Simulation summary

r²SCAN run on Al6Rh4NbTa in I4/mmm finished: lattice parameter a = 4.164 Å, cell parameter along the c axis = 19.82 Å, density ρ = 8.188 g/cm³, average distance from each atom to its closest neighbor = 2.611 Å